low-density non-crystalline InGaZnO₄ (mass density 5.24 g/cm³), Zn atom (neighbours O at 1.98, 1.99 and 2.01 Å; H at 1.73 Å; nearest metal Ga at 3.13 Å; 1.73 Å from the defect) at interstitial H (charge -1; as H on metal; nearest metals Zn at 1.7 Å, Zn at 1.8 Å, Zn at 3.5 Å, Ga at 3.6 Å and In at 3.7 Å) | HSE06 on r2SCAN geometries (remark: such values missed their lab check; a learned potential made the glass; usually not the lowest form at this charge; includes a lasting rearrangement of the glass) | electric quadrupole interaction constant C_Q(⁶⁷Zn) -9.2 MHz | EFG asymmetry parameter η 0.22